formula  system  functional  energy relative to the unstrained structure [meV atom⁻¹]  uniaxial normal stress (compression negative) [GPa]
cuprite Cu2O  -1.5% axial strain in the [111] direction  rigid-ion Morse (force field)  0.533  -0.887